Simulation summary

optB88-vdW gives LiAgF2 (P4/mmm) an energy of mixing from LiF and AgF in the Fm-3m structure of 211.6 meV/atom.